Calculated properties

- bare W(110), reaction HfCp(NMe2)3 → C11H22HfN3* + H* (by C-H scission; HfCp(NMe2)3 = (cyclopentadienyl)tris(dimethylamido)hafnium) at a full inhibitor layer of N,N-dimethylaniline (bound by PhNMe2 → C8H10N* + ½ H2; 2.0 per nm²), 1.48 nm² cell: rev-vdW-DF2//r2SCAN+rVV10 (remark: not checked against measurements) E_TS relative to the separated reactants 0.88 eV, energy barrier with respect to the adsorbed state 1.70 eV, inhibitor-induced shift in transition-state energy (inhibited minus uninhibited surface, each at its best site) 3.55 eV
- gas-phase dissociative electron attachment e⁻ + V(O)Me2 → V(O)Me⁻ + CH3: PBE0-D3(BJ)//ωB97X-D3(BJ) (remark: not checked against measurements) thermodynamic energy threshold E_thr at 0 K 1.18 eV